We ran r2SCAN+rVV10 on the added Co atom (originally bonded to 4 Cl) carrying 1 NMe2 (the surface has 1 Cl fewer) on CoCl2(10-14) with one added CoCl2 unit (1.49 nm² cell) and found that its Bader charge of the Co atom is 1.05 e, its total Bader charge of the ligands is -0.39 e, its outward displacement of the Co atom is 0.16 Å, its length of the Co atom's shortest bond to the surface is 2.20 Å and its number of the Co atom's remaining bonds to the surface is 3.

We ran r²SCAN on an O atom (bonded to 3 In and 1 Zn; 2.61 Å from the defect) at an O vacancy with one H 3.6 Å away (charge -1; as H on metal; the missing O was bonded to 2 In, 1 Ga and 1 Zn; the metals nearest to the vacant site are Zn at 1.8 Å, In at 1.8 Å, Zn at 2.5 Å, In at 2.7 Å and In at 3.5 Å) in amorphous 4:1:1 indium-gallium-zinc oxide (remark: such values missed their lab check; a learned potential made the glass; it may ionize in a larger cell; metals trap two of the electrons, and in HSE06 such forms are almost never as stable as charge +1) and found that its quadrupole coupling C_Q of ¹⁷O is 2.38 MHz and its field-gradient asymmetry η is 0.34.

When an O vacancy in amorphous In-Ga-Zn oxide (In:Ga:Zn = 10:1:1) (Fermi level at the conduction band minimum, against ½O2) is calculated with HSE06 (remark: a learned potential made the glass; not checked against measurements), the standard deviation over samples of the formation energy at the most stable site (charge +2) is 0.15 eV.

When the aqueous cleavage of the Si-H bond of Si(OH)-H on an edge of a ten-atom cage cut from silicon and capped with H, as on a (100) face (a cluster model of silicon) by acid hydrolysis with H3O⁺ (3 more waters included explicitly, 1 mol dm⁻³ etchant, proceeds directly with no adduct) is calculated with r2SCAN-D4/SMD//B3LYP-D4 (remark: this method missed its lab check; probably too high, as the hydronium must stay beside the bond), the Gibbs energy barrier at 25 °C (largest rise from the reactants or any minimum reached first) is 106.9 kJ/mol and the log10 of the Eyring rate per bond in s⁻¹ (25 °C, 1 mol/L of etchant) is -5.9.

When an In atom (bonded to 5 O at 2.09 to 2.20 Å) in amorphous indium gallium oxide with an atomic In:Ga ratio of 1:1 (defect-free, melt-quenched sample 6) is calculated with r2SCAN with semicore states (remark: such values missed their lab check, which had only other elements; a learned potential made the glass), the quadrupole coupling C_Q of ¹¹⁵In is 212 MHz.

We ran r2SCAN-D4//ωB97X-D3(BJ) on the product adduct in the gas-phase ligand-exchange reaction of HfF4 with Ga(CH3)3 to give Hf(CH3)F3 and Ga(CH3)2F (singlet spin state) (remark: not checked against measurements) and found that its enthalpy at 298 K relative to the separated reactants is -66.2 kJ/mol.

We ran DD-PBE0 on HSE06 geometries on N on O's site next to Nb on Hf's site in monoclinic HfO2 [P21/c] (charge -1, spin 1/2, on the O site with 4 Hf at a mean 2.20 Å, about C1 symmetry, nucleus: O with 2 Hf at 2.03 to 2.12 Å and 1 Nb at 2.10 Å, 2.1 Å from the atom with the most spin) and found that its isotropic ¹⁷O hyperfine coupling a is 3.62 MHz, its axial ¹⁷O hyperfine coupling b (A∥ = a + 2b) is -2.91 MHz and its net spin on the atom (in its Voronoi cell) is 0.030 electrons.

When a surface Al atom (bonded to 3 N, and to Cl of the adsorbate; 1.8 Å below the adsorbate-free surface's top heavy atom; one of 2 alike) beside intact adsorbed SiH2Cl2 on AlN(0001), with three F for every four top Al atoms (coverage 1.00 per nm²) is calculated with HSE06 ΔSCF on r2SCAN+rVV10 geometries (remark: its lab check passed, but had no case like this; the slab has an unscreened polarization field; the slab's own field lowers the top's lines by roughly 0.55 eV against the substrate's; at best metastable, as a reacted form is lower; a bond of the surface opens), the core-level Al 2p3/2 binding-energy shift (relative to the substrate's own line) is 0.40 eV.

When the Si-Si bond-breaking attack of NH2O⁻(aq) on the SiH(SiH3)F-SiH3 cluster model of silicon (3 additional explicit water molecules, 1 M etchant, associative mechanism) is calculated with ωB97M-V/SMD//B3LYP-D4 (remark: this method missed its lab check), the Gibbs energy barrier at 25 °C (largest rise from the reactants or any minimum reached first) is 53.0 kJ/mol and the log10 of the Eyring rate per bond in s⁻¹ (25 °C, 1 mol/L of etchant) is 3.5.

We ran HSE06-D3(BJ)//r2SCAN+rVV10 on the reaction Hf(THF)* + THF(g) → Hf(THF)2* at a top Hf atom (originally bonded to 6 F) on HfF4(100) (1.52 nm² cell) (remark: not checked against measurements) and found that its reaction energy of the ligand's uptake is -0.84 eV.

We ran HSE06 on Hf on Al's site next to a vacancy of Al in alpha-Al2O3 [R-3c] (charge -3, spin 1/2, about C1 symmetry, nucleus: Al with 6 O at 1.83 to 1.99 Å, 2.92 Å from the atom with the most spin) (remark: the isotropic part lacks core polarization) and found that its principal ²⁷Al hyperfine value (smallest in size) is 17.6 MHz, its principal ²⁷Al hyperfine value (middle in size) is 18.2 MHz and its principal ²⁷Al hyperfine value (largest in size) is 19.5 MHz.

We ran r2SCAN+rVV10 on polar orthorhombic (Pca21) HfO2 with Ca on 6.25% of the cation sites and Ta on 12.5% of the cation sites (unstressed, disorder represented by a single Hf26Ta4Ca2O64 quasirandom cell) and found that its effective coordination number of Ta is 6.5, its mean bond length of Ta is 2.043 Å, its effective coordination number of Hf is 6.7, its mean bond length of Hf is 2.128 Å, its effective coordination number of Ca is 6.7 and its mean bond length of Ca is 2.284 Å.

We ran r²SCAN on Ta replacing Cu at the (112)[1-10] STGB in θ-CuAl2 (A = 0.83 nm² per solute) (remark: not checked against measurements; may depend strongly on the coverage; the fracture surfaces are metastable) and found that its Rice-Wang change in the work of separation per solute atom (negative if embrittling) (solute left where the cleavage finds it) is 0.99 eV, its change in the work of separation per area (solute left where the cleavage finds it) is 0.19 J/m² and its free-surface segregation energy from a substitutional site in bulk CuAl2 (negative if bound) (solute left where the cleavage finds it) is -0.59 eV.

We ran rev-vdW-DF2 on an ordered monolayer of the alcohol C4H10O (R-OH → RO* + ½ H2, R = butyl) on pristine (111) facet of Ag (coverage 3.97 molecules nm⁻², 2 per surface cell) (remark: this kind of calculation missed its lab check; such tilts were far too large) and found that its mean tilt of the tails from the surface normal is 48 degrees.

When In-site Mn at a perfect 60° dislocation with In core in cubic InP [F-43m] (Burgers vector 1/2⟨110⟩, line along ⟨110⟩, glide plane (111), core structure: glide set, with a 5/7 ring and a single period, one defect per 16.7 Å of line) is calculated with r²SCAN (remark: this method missed its lab check in Si), the binding energy to the dislocation (positive if they attract, charge 0) is 0.55 eV.

We ran G0W0@ωB97X-D3(BJ)//ωB97X-D3(BJ) on gaseous Ru(MeCp)(dmpd) (name: (2,4-dimethylpentadienyl)(methylcyclopentadienyl)ruthenium) (remark: not checked against measurements) and found that its binding energy of occupied level 1 (counted from the highest, with levels of like energy grouped) is 7.2 eV, its binding energy of occupied level 2 (counted from the highest, with levels of like energy grouped) is 7.2 eV, its binding energy of occupied level 3 (counted from the highest, with levels of like energy grouped) is 8.0 eV, its binding energy of occupied level 4 (counted from the highest, with levels of like energy grouped) is 8.1 eV, its binding energy of occupied level 5 (counted from the highest, with levels of like energy grouped) is 8.3 eV and its binding energy of occupied level 6 (counted from the highest, with levels of like energy grouped) is 9.6 eV.

We ran HISS on Ba on Zr's site in monoclinic ZrO2 [P21/c] (net spin 1 μB at charge +1 and 0 μB at charge 0) (remark: the same atoms are lower as another defect; such values missed their lab check) and found that its relaxation energy (charge +1, from the geometry of charge 0) is 1.36 eV, its Huang Rhys factor (charge +1, from the geometry of charge 0) is 31, its effective phonon energy (charge +1, along the +1/0 configuration coordinate) is 39 meV, its relaxation energy (charge 0, from the geometry of charge +1) is 1.51 eV, its Huang Rhys factor (charge 0, from the geometry of charge +1) is 33 and its effective phonon energy (charge 0, along the +1/0 configuration coordinate) is 41 meV.

We ran transition-state theory on HSE06-D3(BJ)//r2SCAN+rVV10 with a ωB97M-V cluster correction on the etch step (*O)3SiF + HCl(g) → (*O)2SiClF + *OH (HCl breaking the Si-O back bond) on α-SiO2 (cristobalite) (101) functionalized with 4.9 NH2 groups per nm² (A_cell = 1.63 nm²) (remark: r2SCAN+rVV10 missed its lab check on barriers; the surface is metastable, as it has a lower form) and found that its log10 of the rate of crossing the barrier in s⁻¹ (from the gas at 1 Torr, per free site, 25 °C) is -18.5, its log10 of the rate of crossing the barrier in s⁻¹ (from the gas at 1 Torr, per free site, 250 °C) is -9.6 and its log10 of the rate of crossing the barrier in s⁻¹ (from the gas at 1 Torr, per free site, 600 °C) is -4.8.

We ran HISS on an O vacancy filled by one H in amorphous Ga-Sn-Zn oxide, Ga:Sn:Zn atomic ratio 1:2:4 (remark: a learned potential made the glass; not checked against measurements; some of its traps are shallow in r2SCAN, and may ionise in a larger cell; at some sites another trap is over 1 eV lower) and found that its standard deviation over sites of the transition level (+1/-1) is 0.29 eV and its standard deviation over sites of the transition level (+1/-1, after any downhill hop at each charge) is 0.33 eV.

We ran r²SCAN on GaN (P63mc) with Cl on 2.78% of the N sites (1.2×10²¹ cm⁻³) (periodic array of neutral dopants, at the undoped r2SCAN lattice, no spin-orbit coupling) (remark: the same calculation in HSE06 missed its lab check) and found that its calculated change in the band gap on doping (between the host-like band edges) is -0.049 eV.

We ran DD-PBE0 on HSE06 geometries on the As_Ge–V_O pair in argutite (GeO2) (charge 0, spin 1/2, about Cs symmetry, nucleus: O with 2 Ge at 1.83 to 1.92 Å and 1 As at 1.97 Å, 1.92 Å from the atom with the most spin) (remark: this charge is never the stable one) and found that its isotropic ¹⁷O hyperfine coupling a is -26.1 MHz, its axial ¹⁷O hyperfine coupling b (A∥ = a + 2b) is -15.1 MHz, its quadrupole coupling eQVzz/h of ¹⁷O is 7.34 MHz and its net spin on the atom (in its Voronoi cell) is 0.086 electrons.

We ran LAK on r2SCAN geometries on an O atom (bonded to 3 Ga; 2.95 Å from the defect) at interstitial H (charge +1; as a hydroxyl; nearest metals Zn at 2.3 Å, Ga at 2.4 Å, Ga at 2.9 Å, Zn at 3.0 Å and Ga at 3.1 Å) in amorphous gallium zinc oxide with an atomic Ga:Zn ratio of 2:1 (remark: such values missed their lab check; a learned potential made the glass; includes a lasting rearrangement of the glass) and found that its quadrupole coupling C_Q of ¹⁷O is 5.90 MHz.

When a Ti_B center in zinc-blende BN (total spin moment of 0 μB in the +1 charge state and 1 μB in the 0 charge state) is calculated with HSE06 (remark: such barriers missed their lab check, and real ones can be far lower), the Marcus capture barrier (electron capture at charge +1) is 1.94 eV.

When the etch step (*O)SiF3 + H2O(g) → *OH + SiF3(OH)(g) (H2O breaking the last Si-O back bond; once the site has reacted with 2 HF; the site also has a dative bond to *NH2) on amorphous Si2N2O surface with 1.7 NH2/nm², 3.4 OH/nm² and 3.4 NH/nm² (reacting Si with initial Si–F 1.64, 1.64, 1.67 Å, Si–N 1.74 Å and Si–O 1.77 Å, 1.77 Å bond cleaved, 1.18 nm² supercell) is calculated with r2SCAN+rVV10 (remark: one patch of a glass that a learned potential made; one site of one small amorphous model; the reference surface relaxed to a lower form; the surface is metastable, as it has a lower form), the highest occupied level of the slab (before the step, relative to vacuum) is -5.84 eV and the lowest unoccupied level of the slab (before the step, relative to vacuum) is -1.37 eV.

When Ir dissolved in orthorhombic TiSi2 [Fddd] (chemical potentials bounded by the elemental phases or spontaneous vacancy formation, competing compounds not considered) is calculated with PBEsol on r2SCAN geometries (remark: the same calculation in r2SCAN missed its lab check; this route is in doubt), the equilibrium activation energy of diffusion by Ti vacancies, from its most stable site (Ti-rich) is 8.49 eV, the equilibrium activation energy of diffusion by Si vacancies, from its most stable site (Ti-rich) is 2.07 eV, the equilibrium activation energy of diffusion by Ti vacancies, from its most stable site (Si-rich) is 5.94 eV and the equilibrium activation energy of diffusion by Si vacancies, from its most stable site (Si-rich) is 5.55 eV.

We ran HISS on the S_O–V_O pair in beta-Ga2O3 [C2/m] (first O site 3-coordinate by Ga, mean 1.91 Å, second O site 4-coordinate by Ga, mean 2.01 Å, spin-only moments 1 μB (charge +3) and 0 μB (charge +2)) (remark: one charge is never the lowest (negative U); the same atoms are lower as another defect; the pair isn't bound at some charges; such values missed their lab check) and found that its emission width at 0 K (electron capture at charge +3) is 0.62 eV.

When an Ag_Si center in 3C-SiC (3C polytype, charge -2, spin 1/2, about C3v symmetry, nucleus: Si with 4 C at 1.84 to 1.91 Å, 1.84 Å from the atom with the most spin, mean of 3 alike) is calculated with PBEsol on HSE06 geometries (remark: a mean over unlike nuclei or directions), the net spin on the atom (in its Voronoi cell) is 0.010 electrons.

When an O atom (bonded to 1 In and 2 Ga; 3.96 Å from the defect) at an O vacancy holding one H (charge -1; as H on metal; the missing O was bonded to 3 Ga; nearest metals Ga at 1.8 Å, Ga at 1.8 Å, Ga at 2.6 Å, Ga at 3.4 Å and Ga at 3.5 Å) in amorphous In-Ga oxide (In:Ga = 1:5) is calculated with r²SCAN (remark: not checked against measurements; a learned potential made the glass; metals trap two of the electrons, and in HSE06 such forms are almost never as stable as charge +1; includes a lasting rearrangement of the glass; without the cell's charged background, about 0.2 eV higher per unit of positive charge; with the core hole its sign may differ), the initial-state O 1s binding-energy shift (relative to its element's mean in the defect-free film) is 0.33 eV and the initial-state O 1s binding-energy shift (relative to the same atom without the defect) is 0.09 eV.

We ran optB86b-vdW on r2SCAN geometries on vacancy-assisted In migration in tetragonal Ti2CN [I4_1/amd] (atomically ordered alloy, impurity substituting for titanium and paired with a vacant titanium site) (remark: the same calculation in r2SCAN missed its lab check; diffusion in real samples may be far faster) and found that its activation energy of diffusion with equilibrium vacancies (against bulk Ti) is 9.91 eV.

We ran LAK with a full core hole on r2SCAN geometries on an O atom (neighbours Zn at 1.90 Å (which has 4 O), In at 2.08 Å (5 O), In at 2.15 Å (6 O), In at 2.28 Å (6 O)) in amorphous 2:1:3 indium-gallium-zinc oxide (pristine, quenched model 3, 1 eV broadening, energies calibrated against the measured ZnO peak) (remark: such values missed their lab check; a learned potential made the glass) and found that its peak energy of the O K-edge absorption (5th of 5 peaks) is 546.0 eV.

When Ir_i in a-SiOCN:H (11% H) (total cell charge 0, mean over cells of the lowest-energy site) is calculated with PBEsol on r2SCAN geometries (remark: not checked against measurements; the glass is a bond-switching model), the solution energy (against bulk Ir) is 3.04 eV and the solution energy (against a free Ir atom) is -5.34 eV.

When a Ca_In center in c-In2O3 (In site, CN = 6 (O), d_avg = 2.18 Å, M = 1 μB (q = 0), 0 μB (q = -1)) is calculated with HSE06 (remark: the same atoms are lower as another defect; from an extrapolated curve; such barriers missed their lab check, and real ones can be far lower), the Marcus capture barrier (electron capture at charge 0) is 0.21 eV.